Simulation summary

Compound	System	Theory	Remark	Result
Ru(0001)-p(2×2)-O (θ = 1/4, hcp sites)	surface Ru atom (bonded to O and 9 Ru, and to Ti of the adsorbate; 1.2 Å below the adsorbate-free surface's top heavy atom) beside intact adsorbed TiBr4, adsorbed at an areal density of 0.99/nm²	PBEsol ΔSCF on r2SCAN+rVV10 geometries	its lab check passed, but had no case like this; partly dissociated, with a bond stretched by over 18%; at best metastable, as a reacted form is lower; a bond of the surface opens	Ru 3d5/2 binding energy (referenced to the Fermi level, calibrated to one measured line) 279.84 eV; XPS chemical shift of Ru 3d5/2 from the substrate component -0.15 eV
clean NiSi(010) surface (indexed in Pnma with b as the shortest axis)	Ru atom (bonded to H and 6 C, and to 2 Si and Ni of the surface) of intact adsorbed RuCp2, adsorbed at an areal density of 0.89/nm²	r2SCAN ΔSCF on r2SCAN+rVV10 geometries	its lab check passed, but had no case like this; the thin slab distorts; the surface is metastable, as it has a lower form; partly dissociated, with a bond stretched by over 18%; its calibration, in a metal, may not carry over; less sure for a transition metal in a compound	Ru 3d5/2 binding energy (referenced to the Fermi level, calibrated to one measured line) 280.08 eV